Simulation summary

We ran DFT-r2SCAN on a Ga atom (bonded to 6 O; 3.48 Å from the defect) at an O vacancy holding one H (charge -1; as H on metal; the missing O was bonded to 2 In and 1 Ga; nearest metals Ga at 1.9 Å, In at 2.1 Å, In at 2.3 Å, In at 3.2 Å and Ga at 3.3 Å) in amorphous InGaO_x (In/Ga = 2/1) (remark: not checked against measurements; a learned potential made the glass; metals trap two of the electrons, and in HSE06 such forms are almost never as stable as charge +1; without the cell's charged background, about 0.2 eV higher per unit of positive charge; with the core hole its sign may differ) and found that its initial-state Ga 1s core-level shift (CLS) from the mean Ga binding energy in the defect-free film is -0.09 eV and its initial-state contribution to the Ga 1s binding energy shift, referenced to the same atom with no defect present is 0.22 eV.
When the reaction SiH2Br2(g) → SiH2Br* + Br* (dissociative adsorption) at two neighbouring rebonded atoms at a step's foot (bare Si and bare Si) on H-covered Si(001)-(2×1) with rebonded SB step edges, apart from the reacting sites (4.73 nm² cell) is calculated with transition-state theory on rev-vdW-DF2//r²SCAN+rVV10 (remark: r2SCAN+rVV10 missed its lab check on barriers; a lower path may exist), the common logarithm of the barrier-crossing frequency per free site, in s⁻¹, from the gas at 1 Torr and 600 °C is 3.9, the common logarithm of the barrier-crossing frequency per free site, in s⁻¹, from the gas at 1 Torr and 800 °C is 3.4 and the common logarithm of the barrier-crossing frequency per free site, in s⁻¹, from the gas at 1 Torr and 1000 °C is 3.1.
When adsorbed CH3O on the ruthenium (0001) surface already bearing 1.9 methylcyclopentadienyl groups per square nanometer (1.59 nm² cell) is calculated with r²SCAN+rVV10//rev-vdW-DF2 (remark: the same calculation in rev-vdW-DF2 missed its lab check on clean surfaces; the clean surface's cell may differ in width), the ΔE_ads relative to the clean surface (positive = weaker adsorption) is 0.11 eV.
When an excess argon atom in a-Ta36Si14N50 (mean over cells) is calculated with r²SCAN on a learned potential's geometries (remark: a learned potential made the glass; too high, as those sites weren't relaxed in DFT), the median energy of the non-lowest sites above the most stable is 4.79 eV.
When the fourth transition state in the aqueous cleavage of the Si-Sb bond of SiF3-SbH2 (a cluster model of antimony-doped silicon) by HF2⁻ (3 further explicit waters, etchant at 1 mol/L, associative path; at this point: H transfer) is calculated with ωB97M-V/SMD//B3LYP-D4, the intrinsic atomic orbital (IAO) charge on the Si center is 2.10 e and the leaving-antimony IAO charge is -0.30 e.
We ran rev-vdW-DF2 on TaF adsorbed on Si-terminated TaSi2(10-12) precovered with 2.6 SiCl per nm² (1.53 nm² cell) and found that its shortest Ta–Si bond length between adsorbate and surface is 2.54 Å, its shortest adsorbate-surface Ta-Ta bond length is 3.18 Å and its Ta–F bond distance in the adsorbate is 1.88 Å.
When the metal with the most spin at an O vacancy (charge +1) in amorphous In-Ga-Zn oxide (In:Ga:Zn = 5:1:6) is calculated with LAK on r²SCAN geometries (remark: not checked against measurements; a learned potential made the glass; the isotropic part lacks core polarization; such forms are almost never the stable ones; most sites may ionize in a larger cell; some sites aren't minima in HSE06; some sites have a separate and much higher structure than the next lower charge's), the isotropic ¹¹⁵In hyperfine coupling, mean over 11 sites where that is In is 2804 MHz, the A_iso(¹¹⁵In) (min. of 11 sites where that metal is In) is 1300 MHz, the maximum ¹¹⁵In a_iso across the 11 sites where that metal is indium is 4748 MHz, the 1σ dispersion of A_iso(¹¹⁵In) among 11 sites where that is In is 1029 MHz and the isotropic ¹¹⁵In hyperfine coupling, mean over the 7 sites where it's bonded to 4 O is 2304 MHz.
We ran r²SCAN+rVV10 on rev-vdW-DF2 geometries on an ordered monolayer of the amine C6H7N (R-NH2 → RNH2*, R = phenyl) on clean Ir(111) single-crystal surface (remark: not checked against measurements; a thicker slab probably binds a little more strongly; a small difference, which magnifies errors; at one density or more, not every molecule is bonded to the surface) and found that its differential reaction energy per molecule from 3.93 to 4.49 molecules/nm² (negative = favorable) is -0.4 eV and its differential reaction energy per molecule from 4.49 to 5.24 molecules/nm² (negative = favorable) is -0.1 eV.
When the reaction SiH3(NSi2H6) → SiH3* + NSi2H6* (dissociative adsorption) on bare monoclinic-phase HfO2(-111) (1.31 nm² cell) is calculated with transition-state theory on rev-vdW-DF2//r²SCAN+rVV10 (remark: r2SCAN+rVV10 missed its lab check on barriers; a higher saddle may lie on the way), the decadic logarithm of the unimolecular rate constant (s⁻¹) for reaction of the adsorbed complex at 100 °C is 10.8, the decadic logarithm of the unimolecular rate constant (s⁻¹) for reaction of the adsorbed complex at 200 °C is 11.4, the decadic logarithm of the unimolecular rate constant (s⁻¹) for reaction of the adsorbed complex at 300 °C is 11.7 and the decadic logarithm of the unimolecular rate constant (s⁻¹) for reaction of the adsorbed complex at 400 °C is 12.0.
When an unsupported (110) film with a thickness of 1.21 nm, made of Rh (elemental rhodium) [Fm-3m] (9 atomic layers, with 9.8 N atoms/nm² adsorbed in an ordered layer on the top face, 300 K, current along [1-10]) is calculated with RPBE on rescaled r²SCAN geometries (remark: not checked against measurements; functionals differ widely on its moments), the conductance per unit width in the ballistic limit (Fermi energy shifted by -0.2 eV) is 24.5 G₀/nm, the conductance per unit width in the ballistic limit (Fermi energy shifted by -0.1 eV) is 24.5 G₀/nm, the conductance per unit width in the ballistic limit (Fermi energy shifted by +0.1 eV) is 21.9 G₀/nm and the conductance per unit width in the ballistic limit (Fermi energy shifted by +0.2 eV) is 22.5 G₀/nm.
We ran RPBE on rescaled rev-vdW-DF2 geometries on P out-diffusion at the W(110) surface (1.8 P atoms/nm², from its most stable site 2.15 to 4.3 Å deep to that on the surface) (remark: not checked against measurements; the saddle leads to a state with a displaced host atom; not the effective barrier, as the route passes a lower minimum that would trap the atom) and found that its saddle-point energy relative to the initial site, ZPE not included is 0.11 eV.
We ran DFT-r2SCAN on an O atom (bonded to 1 Ga and 3 Zn; 3.25 Å from the defect) at an O vacancy (charge +2; the missing O was bonded to 1 Ga and 3 Zn; nearest metals Ga at 1.8 Å, Zn at 2.2 Å, Zn at 2.3 Å, Zn at 2.3 Å and Zn at 3.1 Å) in amorphous Ga-Zn oxide (Ga:Zn = 1:2) (remark: not checked against measurements; a learned potential made the glass; without the cell's charged background, about 0.2 eV higher per unit of positive charge; with the core hole its sign may differ) and found that its initial-state O 1s core-level shift (CLS) from the mean O binding energy in the defect-free film is 0.39 eV and its initial-state contribution to the O 1s binding energy shift, referenced to the same atom with no defect present is 0.18 eV.
We ran PBEsol ΔSCF on r²SCAN+rVV10 geometries on a C atom (bonded to O and Co) of intact adsorbed CoCp(CO)2 on bare AlN(10-10) (coverage 1.08 per nm²) (remark: not checked against measurements; less sure, as electrons probably drifted into a level that the hole pulls down) and found that its core-level C 1s binding-energy shift (relative to C bonded to O and Co in gaseous CoCp(CO)2) is -0.92 eV.
When polar Pca2₁ HfO2 containing Gd on 6.25% of cation sites together with compensating O-site vacancies on 1.56% of O sites (clamped to the polar phase's (111) plane at -3% biaxial strain, in its own lowest orientation, one quasi-random Hf30Gd2O63 cell) is calculated with r²SCAN+rVV10, the mean qB(Gd) is 2.20 e, the mean qB(Hf) is 2.72 e and the mean qB(O) is -1.36 e.
When a Si atom (bonded to 3 O at 1.60 to 1.72 Å and 1 N at 1.73 Å; 1.5 Å from the defect's centre; 1.0 Å into the amorphous SiO2 from the interface at the N face (000-1) of GaN) at an O vacancy (charge +2; 1.7 Å into the amorphous SiO2 from the interface at the N face (000-1) of GaN) in a stack of SiO2 on the polar faces of GaN is calculated with r²SCAN ΔSCF on HSE06 geometries (remark: atoms' shifts narrowly missed their lab check; one small model of the interface; atoms move off their sites; the frozen core made Si's shifts 12% too large in test molecules), the Si 2p core-level shift (CLS) referenced to the same atom in the defect-free cell is 2.14 eV.
When a tantalum-for-titanium substitution (Ta_Ti) in rutile (titanium(IV) oxide) (charge 0, spin 1/2, about C2v symmetry, nucleus: Ta with 6 O at 1.96 to 1.99 Å, part of the defect, 8.86 Å from the atom with the most spin) is calculated with DFT-HSE06 (remark: transition-metal guests' couplings missed their lab check; the defect's images may have set the spin's place; the PAW potential made test molecules' isotropic parts too large; the isotropic part lacks core polarization; in a test radical the isotropic part was over 25% off the all-electron value), the ¹⁸¹Ta principal hyperfine constant of smallest magnitude is 1.84 MHz, the ¹⁸¹Ta principal hyperfine constant of second-largest magnitude is 1.84 MHz and the ¹⁸¹Ta A-tensor principal component with the largest absolute value is 1.90 MHz.
When the band of the S-H stretch of SH bonded to Hf (one mode per cell) at the reacting site after the step O-HfI3* + H2S → O-HfI2(SH)* + HI (earlier: HfI4 binds at O-H and loses I as HI) on α-cristobalite SiO2(101) surface with 4.9 single silanol groups per nm² (1.6 nm² cell) is calculated with DFT-PBEsol (remark: not checked against measurements; the product may have lower forms; rough, from few k-points), the sum of the two in-plane components of the infrared intensity per cell is 0.0 km/mol.
When the reaction O-Ta(NtBu)(NEt2)2* + H2O → O-Ta(NtBu)(NEt2)(OH)* + HNEt2 (co-reactant's ligand exchange; following O-H* + Ta(NtBu)(NEt2)3 → O-Ta(NtBu)(NEt2)2* + HNEt2; the grafted Ta is bonded to one O and two OH of the surface) on hydroxylated α-Al2O3(0001) surface with 15.3 nm⁻² of bridging OH (1.37 nm² cell) is calculated with RPBE//r²SCAN+rVV10 (remark: not checked against measurements; includes a rearrangement after desorption), the gaseous product desorption energy is -1.80 eV.
We ran DFT-HSE06 on La on Zr's site next to interstitial H in HfZrO4 [Pc] (polar orthorhombic phase, Hf and Zr in alternate (001) planes, charge +1, spin 1/2, about C1 symmetry, nucleus: O with 1 O at 2.07 Å, 2 Hf at 2.19 to 2.34 Å and 2 Zr at 2.22 to 2.26 Å, 2.07 Å from the atom with the most spin) (remark: a lower, rearranged state exists) and found that its Np↑ − Np↓ in the atom's PAW sphere is 0.348 electrons.
When an Al atom (bonded to 5 O at 1.78 to 1.96 Å; bonded to the added O; 1.7 Å into the amorphous Al2O3 from the interface at the Ga face (0001) of Al0.25Ga0.75N) at a Ga dangling bond (backed by three N) with added OH (charge 0; 0.3 Å into the amorphous Al2O3 from the interface at the Ga face (0001) of Al0.25Ga0.75N) in a stack of Al2O3 on Al0.25Ga0.75N(0001) is calculated with HSE06 ΔSCF (remark: atoms' shifts narrowly missed their lab check; one small model of the interface; the glass has partly ordered; the frozen core made Al's shifts 12% off in test molecules), the Al 2p core-level shift (CLS) referenced to the same atom in the defect-free cell is -0.06 eV.
We ran HSE06 ΔSCF on r²SCAN geometries on a Zn atom (with a share of the trapped electrons; neighbours O at 1.99, 2.00 and 2.19 Å; nearest metal Ga at 2.44 Å; 1.75 Å from the defect) at an O vacancy (charge 0; the missing O was bonded to 1 Ga and 3 Zn; nearest metals Ga at 1.6 Å, Zn at 1.7 Å, Zn at 2.6 Å, Zn at 2.8 Å and Ga at 3.2 Å) in amorphous GaZnO_x (Ga/Zn = 1/5) (remark: not checked against measurements; a learned potential made the glass) and found that its ΔBE(Zn 2p) relative to the Zn mean in the defect-free film is 0.04 eV.
When an O atom (neighbours Ga at 1.85 Å (which has 4 O), In at 2.16 Å (5 O), In at 2.24 Å (3 O); 3.08 Å from the defect) at an O vacancy (charge 0; the missing O was bonded to 3 In; nearest metals In at 1.6 Å, In at 2.2 Å, In at 2.6 Å, In at 2.8 Å and Ga at 3.0 Å) in amorphous InGaO_x (In/Ga = 3/1) is calculated with r²SCAN with half a core hole (remark: such values missed their lab check; a learned potential made the glass), the O K-edge absorption onset shift relative to the same atom without the defect is -0.35 eV and the ΔE_centroid (O K-edge XAS, relative to the same atom without the defect) is -0.29 eV.
We ran r²SCAN+rVV10 on the etch step HF(g) → F (on 3 Zn) + H (on 1 O), with the surface's O-Zn parted (HF splitting its H-F bond, starting over Zn and O) on fluorinated wurtzite ZnO(10-10) with 11.9 F per nm² (1.34 nm² cell) (remark: the saddle covers only a later part of the step; the surface is metastable, as it has a lower form) and found that its Δμz per cell (TS − initial surface, z pointing out of the surface) is -0.07 e Å.
When the elementary step SiCl(ads) + H(ads) → HCl(ads) + Si(ads) on Co(0001) is calculated with harmonic transition-state theory on optB88-vdW//rev-vdW-DF2 (remark: the same calculation in rev-vdW-DF2 missed its lab check on barriers; the path's real top is probably higher; only an estimate, as no saddle converged), the log10 of the forward reaction rate per site in s⁻¹ at unit coverages and 200 °C is -6.3, the log10 of the forward reaction rate per site in s⁻¹ at unit coverages and 300 °C is -2.8, the log10 of the forward reaction rate per site in s⁻¹ at unit coverages and 400 °C is -0.3 and the log10 of the reverse reaction rate per site in s⁻¹ at unit coverages and 300 °C is 10.4.
When the first transition state in the aqueous cleavage of the Si-O bond of SiF-O at a bridgehead of the cage Si(OSiH2O)3SiH (a cluster model of SiO2) by HF with H3O⁺ (3 further explicit waters, etchant at 1 mol/L, its parts already together, associative path; at this point: Si-F forms and H transfer) is calculated with B3LYP-D4/C-PCM, the r(Si–O_leaving) is 1.634 Å, the imag. freq. (abs. value) is 148 cm⁻¹, the Si-F distance (forming bond) is 2.139 Å and the attack angle relative to the bond to the leaving group is 83 degrees.
We ran DFT-r2SCAN on an O atom (bonded to 4 In; to 3 In without the defect; 3.42 Å from the defect) at an O vacancy (charge +2; the missing O was bonded to 3 In; nearest metals In at 2.1 Å, In at 2.2 Å, In at 2.4 Å, In at 2.8 Å and In at 3.3 Å) in In2O3 with an amorphous structure (remark: such values missed their lab check; a learned potential made the glass) and found that its electric quadrupole coupling constant C_Q of the O-17 nucleus is 3.12 MHz and its electric field gradient asymmetry parameter is 0.38.
We ran ωB97X-D3(BJ) on the transition state of the gas-phase protolysis Ru(MeCp)2 + N2H4 → Ru(NH2NH)(MeCp) + MeCpH (singlet path; MeCpH: 1-methylcyclopentadiene) and found that its Ru···C separation in the bond undergoing cleavage is 2.35 Å, its Mayer bond order of the breaking Ru–C bond is 0.92, its H···N separation in the bond undergoing cleavage is 1.30 Å, its Mayer bond order of the breaking H–N bond is 0.38, its Ru-N distance (forming bond) is 2.06 Å and its Mayer bond order between the bond-forming Ru and N atoms is 0.94.
When HI(ads) on Mo(110) with an initial acetylacetonate coverage of 2.3 per nm² (1.75 nm² cell, acac: acetylacetonate) is calculated with rev-vdW-DF2 (remark: the layer has a lower arrangement that the search missed), the Bader charge on the adsorbate (net) is -0.08 e, the ΔΦ (after minus before adsorption) is -0.02 eV and the upper end of the adsorbate's harmonic vibrational spectrum is 1644 cm⁻¹.
We ran RPBE on rescaled r²SCAN geometries on interstitial boron (B_i) in ZrC (zirconium(IV) carbide) [Fm-3m] (most stable site, B next to 3 C and 1 Zr, B taken from α-rhombohedral B) (remark: not checked against measurements) and found that its solution energy without ZPE correction is 2.39 eV.
We ran HISS on tungsten on the zinc site with added hydrogen near the interface of a-HfO2 on a-InGaZn4O7 (2.7 Å into the amorphous InGaZn4O7 from interface 1) (remark: one site in one model; includes a wider rearrangement of the stack; not checked against measurements) and found that its hydrogen binding energy (positive when bound, relative to the free atom) for EF at the bottom of the conduction band of amorphous InGaZn4O7 is 3.28 eV.
When the reaction Ga-O + NH3 → Ga-NH2 + H-O of one molecule with one Ga-O bond in amorphous-phase Ga2O3 (at one 2.01 Å bond picked as typical, with the attacked Ga bonded to 6 O, and the leaving O to 3 Ga at angles of 112° and 136° to the bond, with the molecule beside it, before it reacts) is calculated with r²SCAN+rVV10 (remark: a learned potential made the glass; other bonds change too), the q_Bader(attacked Ga) is 1.98 e, the atoms-in-molecules (AIM) net charge of the leaving oxygen is -1.30 e, the Bader effective charge of the N atom originating from the molecule is -1.33 e and the Bader charge of the transferred hydrogen is 0.47 e.
When a Zr atom (bonded to 4 Cl, and to 2 N of the surface) of intact adsorbed ZrCl4 on β-Si3N4(10-10) with 4.5 NH2 and 4.5 NH per nm² (coverage 0.76 per nm²) is calculated with r²SCAN ΔSCF on r²SCAN+rVV10 geometries (remark: not checked against measurements; less sure for a transition metal in a compound), the Zr 3d5/2 core-level shift with respect to Zr bound to 4 Cl atoms in gaseous ZrCl4 is -3.11 eV, the initial-state term of ΔEB(Zr 3d5/2) relative to Zr attached to 4 Cl in ZrCl4 gas is -1.86 eV and the final-state relaxation contribution to the Zr 3d5/2 chemical shift from zirconium bonded to 4 chlorine atoms in the free ZrCl4 molecule is -1.25 eV.